{"compound": "SiC", "space_group": "P63mc", "system": "C-site B impurity at the basal 30° Shockley partial dislocation with Si core, 4H polytype, Burgers vector 1/3⟨1-100⟩, line along ⟨11-20⟩, glide plane (0001), core structure: glide set, with its core atoms paired along the line, one defect per 12.3 Å of line", "method": "HSE06 on r2SCAN geometries", "remark": "not checked against measurements", "stable q (core site, E_F − E_V = E_g/2) [e]": -1, "equilibrium charge state q in the bulk for E_F = E_VBM + E_g/2 [e]": -1, "charge transition level ε(+1/-1) at the dislocation core, relative to the bulk VBM [eV]": 1.32, "(+1/0) transition level above the bulk valence band maximum for the defect in bulk material [eV]": 0.01, "(0/-1) transition level above the bulk valence band maximum for the defect in bulk material [eV]": 0.59}
{"compound": "additional rhodium atom in the amorphous InGaZnO4 matrix", "system": "E_F = (E_VBM + E_CBM)/2", "method": "r2SCAN+rVV10 on r2SCAN geometries", "remark": "not checked against measurements; a learned potential made the glass", "energetically favored charge state [e]": 3}
{"compound": "additional cesium atom in the amorphous SiO2 matrix", "system": "E_F = (E_VBM + E_CBM)/2", "method": "DFT-r2SCAN", "remark": "not checked against measurements; a learned potential made the glass", "energetically favored charge state [e]": 1}
{"compound": "extra Na atom in organosilicate glass (SiCOH) with CH2 as a quarter of its bridges", "system": "E_F = (E_VBM + E_CBM)/2", "method": "DFT-r2SCAN", "remark": "not checked against measurements; the glass is a bond-switching model", "energetically favored charge state [e]": 1}
{"compound": "Si", "space_group": "Fd-3m", "system": "Si-site In at a full 60° dislocation, Burgers vector 1/2⟨110⟩, line along ⟨110⟩, glide plane (111), core structure: glide set, with a 5/7 ring and its core atoms paired along the line, one defect per 15.4 Å of line", "method": "HSE06 on r2SCAN geometries", "remark": "not checked against measurements", "stable q (core site, E_F − E_V = E_g/2) [e]": -1, "equilibrium charge state q in the bulk for E_F = E_VBM + E_g/2 [e]": -1, "(0/-1) transition level above the bulk valence band maximum for the defect in bulk material [eV]": 0.13}
{"compound": "additional copper atom in the amorphous TeO2 matrix", "system": "E_F = (E_VBM + E_CBM)/2", "method": "DFT-r2SCAN", "remark": "not checked against measurements; a learned potential made the glass", "energetically favored charge state [e]": 1}
{"compound": "an extra Al atom in amorphous Ta3N5", "system": "Fermi level at mid-gap", "method": "DFT-r2SCAN", "remark": "not checked against measurements; a learned potential made the glass", "energetically favored charge state [e]": 3}
{"compound": "an extra Mg atom in phosphosilicate glass with one P to eight Si", "system": "Fermi level at mid-gap", "method": "r2SCAN+rVV10 on r2SCAN geometries", "remark": "not checked against measurements; the glass is a bond-switching model; no lower charge was tried", "energetically favored charge state [e]": 0.00}